Simulation summary

## CoZr2Sc, slab model of the (100) surface, thickness t ≈ 9 Å (ordered-cell indices)
HSE06 results
remark: doubtful: a missing or small moment may come from starting with too little spin, or none
work function Φ: 3.51 eV

## CuNiMg2 (Fm-3m, No. 225), (110)-oriented surface, d_slab = 4.3 Å
optPBE-vdW results
work function Φ: 3.65 eV

## PdNbSi (Pnma, No. 62), (110)-oriented surface, d_slab = 6.5 Å
r²SCAN+rVV10 results
work function Φ: 4.25 eV

## Ag3Pt (R-3m, No. 166), (11-20)-oriented surface, d_slab = 8.4 Å
r2SCAN results
work function Φ: 4.24 eV

## In2ZnPd8, slab model of the (110) surface, thickness t ≈ 12 Å (ordered-cell indices)
PBEsol results
work function Φ: 4.58 eV

## Rh4MgGe6 (I-42m, No. 121), (001)-oriented surface, d_slab = 9.0 Å
optPBE-vdW results
work function Φ: 4.99 eV

## ZnPd2Sc3 (P4/mmm, No. 123), (110)-oriented surface, d_slab = 9.3 Å
r²SCAN-L results
work function Φ: 3.56 eV

## Mo6Ta5Zr (Immm, No. 71), (001)-oriented surface, d_slab = 20.4 Å
HSE03 results
work function Φ: 4.77 eV

## Pd2CoHf6 (Amm2, No. 38), (010)-oriented surface, d_slab = 13.7 Å
HSEsol results
work function Φ: 4.33 eV

## AgMo6 (Fmmm, No. 69), (010)-oriented surface, d_slab = 8.8 Å
r²SCAN+D3(BJ)-ATM results
work function Φ: 4.54 eV

## AlY8 (I4/mmm, No. 139), (101)-oriented surface, d_slab = 8.7 Å
AM05 results
work function Φ: 2.10 eV

## W4VSi10 (Fmmm, No. 69), (010)-oriented surface, d_slab = 7.8 Å
HSE06 results
work function Φ: 4.55 eV